r2SCAN+rVV10 predicts that a free-standing (112) film of 8 cation layers cut from tetragonal (P42/nmc) Hf0.5Zr0.5O2 (indexed on a 3.6 × 3.6 × 5.2 Å cell, Hf and Zr in alternate planes, with 3 HF taken up on each face per 37 Å² cell) (remark: not checked against measurements; it may have no barrier to the lower form; only metastable) has a mean surface M–(μ_2-OH) distance of 2.15 angstrom, an average Bader charge on surface OH groups coordinated to 2 metal atoms of -0.67 e, a mean cation–H2O bond distance for 1-fold coordinated H2O at the surface of 2.25 angstrom and an average Bader charge of surface H2O bonded to 1 cation of 0.06 e.
transition-state theory on rev-vdW-DF2//r2SCAN+rVV10 gives isopropanol adsorbed on amorphous HfO2 with 6.7 OH/nm² (surface cell area 1.19 nm², p = 10 Pa) (remark: not checked against measurements; one patch of a glass that a learned potential made) a log10 of the fractional coverage of physisorbed or chemisorbed intact molecules in equilibrium with the gas at 250 °C, not counting reactions of -3.7.
LAK on r2SCAN geometries predicts that an In atom (bonded to 6 O at 2.08 to 2.56 Å) in non-crystalline In–Ga–Zn oxide with [In]:[Ga]:[Zn] = 3:1:2 (pristine, quenched model 4) (remark: such values missed their lab check, which had only other elements; a learned potential made the glass) has a ¹¹⁵In quadrupolar coupling constant C_Q of -195 MHz.
r2SCAN+rVV10 gives wurtzite GaN with La on 33.3% of the cation sites ((0001) film at +1% biaxial strain, one quasi-random Ga32La16N48 cell) a mean Z*⊥(Ga), perpendicular to c of 2.74 e, a mean c-axis Born effective charge of Ga of 2.80 e, a mean Z*⊥(La), perpendicular to c of 3.88 e, a mean c-axis Born effective charge of La of 4.01 e, a mean Z*⊥(N), perpendicular to c of -3.12 e and a mean c-axis Born effective charge of N of -3.20 e.
r2SCAN ΔSCF on r2SCAN+rVV10 geometries gives a surface N atom (bonded to 4 Ga; 2.6 Å below the surface's top heavy atom; one of 12 alike) of NH2/NH3-terminated GaN(0001) (3:1, one adsorbate on each top Ga atom) (remark: its lab check passed, but had no case like this; the slab has an unscreened polarization field) a N 1s core ionization energy (vacuum-level reference, calibrated using one measured peak) of 400.93 eV and a final-state component of the N 1s CLS (referenced to the substrate line) of 0.11 eV.
r2SCAN+rVV10 gives the reaction O-Hf(C5H5)(NMe2)2* + H2O → O-Hf(C5H5)(NMe2)(OH)* + HNMe2 (co-reactant's ligand exchange; following O-H* + HfCp(NMe2)3 → O-Hf(C5H5)(NMe2)2* + HNMe2; the grafted Hf is bonded to one O of the surface) on hydroxylated (101) surface of α-cristobalite SiO2, 4.9 OH nm⁻², all single silanols (periodic surface cell, 1.63 nm²) an interatomic distance of the newly created Hf-O bond in the reaction product of 1.95 angstrom and an interatomic distance of the newly created H-O bond in the reaction product of 0.98 angstrom.
PBEsol predicts that the band of the antisymmetric Si-H stretch of SiH3 bonded to Si (4 modes per cell) at the reacting site after the step Si2H6(g) → SiH3* + SiH3* (at the two atoms of one dimer (bare Si and bare Si)) on otherwise hydrogen-passivated Si0.25Ge0.75(001)-2×1 surface (supercell cross-section 2.5 nm²) (remark: not checked against measurements; the product may have lower forms; rough, from few k-points) has an in-plane IR intensity per cell (x + y) of 330 km/mol.
r2SCAN-D4//PBE0-D3(BJ) predicts that the gas-phase reaction Al(MeCp)Cl2 → AlCl2 + MeCp (remark: not checked against measurements) has a ΔH_rxn at 298 K of 313.6 kJ mol⁻¹.
PBEsol ΔSCF on HSE06 geometries gives an In atom (bonded to 5 O at 1.99 to 2.34 Å; 2.9 Å from the defect's centre; 0.5 Å into the amorphous SiO2 from the interface) at an O vacancy with added Cl (charge +1; 0.6 Å into the amorphous InGaZnO4 from the interface) in a stack of amorphous SiO2 on amorphous InGaZnO4 (remark: atoms' shifts narrowly missed their lab check; one small model of the interface; includes a wider rearrangement of the stack; includes this model's interface dipole) a ΔBE(In 3d) vs. the interior mean of defect-free amorphous InGaZnO4 of 0.43 eV, an In 3d core-level shift in the initial-state approximation, relative to the average for atoms inside the amorphous InGaZnO4 in the absence of the defect of 0.19 eV and a final-state relaxation component of the indium 3d photoemission shift from the average line inside the amorphous InGaZnO4 before the defect is introduced of 0.24 eV.
HSE06-D3(BJ)//r2SCAN+rVV10 gives the ligand transfer F* + BCl3 → Cl* + BFCl2, which hands Cl to a top Mg atom (originally bonded to 5 F) on (110) MgF2 (1.58 nm^2 surface supercell) (remark: r2SCAN+rVV10 missed its lab check on barriers; a higher saddle may lie on the way; no saddle was found; the ligand ends on another atom) an Ea,overall (largest rise from any state to a later one, incl. desorption) of 0.56 eV.
r2SCAN+rVV10 gives wurtzite Al0.67Sc0.33N with 8.33% Mg and 8.33% Ti on the cation sublattice (σ = 0, single SQS configuration, Al24Sc16Ti4Mg4N48) an effective number of nearest neighbors of Al of 3.9, a mean bond length of aluminum atoms of 1.906 angstrom, an effective number of nearest neighbors of Sc of 4.0, a mean bond length of scandium atoms of 2.082 angstrom, an effective number of nearest neighbors of Ti of 3.9 and a mean bond length of titanium atoms of 1.935 angstrom.
RPBE on rescaled r2SCAN geometries gives F trapped at a vacancy of Ti in TiSi2 [Cmcm] (F next to 1 Si, host Si displaced off the lattice sites, including the vacancy's formation, F taken from F2 gas, removed Ti referred to the pure element) (remark: not checked against measurements) an E_sol (no ZPE) of 1.57 eV and a zero-point-corrected dissolution energy (zero-point term from r²SCAN) of 1.60 eV.
r2SCAN with a full core hole predicts that an O atom (of a hydroxyl; neighbours Zn at 1.97 Å (which has 4 O), In at 2.14 Å (5 O); H at 0.970 Å; 0.97 Å from the defect) at interstitial H (charge +1; as a hydroxyl; nearest metals Zn at 2.5 Å, Zn at 2.5 Å, In at 2.7 Å, Ga at 2.9 Å and Zn at 3.0 Å) in non-crystalline In–Ga–Zn oxide with [In]:[Ga]:[Zn] = 1:3:6 (remark: such values missed their lab check; a learned potential made the glass; the structure isn't a minimum in HSE06) has an O K-edge absorption onset shift relative to the same atom without the defect of 2.04 eV and a defect-induced shift of the same atom's O K-edge absorption centroid of 0.85 eV.
optB88-vdW//rev-vdW-DF2 gives the reaction 3 Ir(CH2CHCH2)3(g) + 5 SiH3N(CH3)2(g) → Ir3Si5(s) + 32/3 CH3CHCH2(g) + 5 HCN(g) + 21/2 H2(g) (remark: this method missed its lab check, putting depositions too far uphill) an electronic energy change of the reaction, ΔE of 0.24 eV, a Gibbs free energy change at 200 °C for gaseous reactants and products each at 1 bar of -14.00 eV, a Gibbs free energy change at 300 °C for gaseous reactants and products each at 1 bar of -16.62 eV and a Gibbs free energy change at 400 °C for gaseous reactants and products each at 1 bar of -19.23 eV.
transition-state theory on optB88-vdW//r2SCAN+rVV10 gives tetrakis(dimethylamido)hafnium adsorbed on a full inhibitor layer of butanal (bound by butanal → C4H7O* + ½ H2; 5.6 per nm²), less one molecule per cell, on clean TiN(100) (surface cell area 1.78 nm², p = 10 Pa) (remark: not checked against measurements; with estimated vibrations) a log10 of the fractional coverage of physisorbed or chemisorbed intact molecules in equilibrium with the gas at 250 °C, not counting reactions of -6.1.
CCSD(T)//ωB97X-D3(BJ) gives gaseous Al(Me-amd) (name: (N,N'-dimethylacetamidinato)aluminium) (remark: not checked against measurements) a VIE of 6.94 eV and an AIE of 6.63 eV.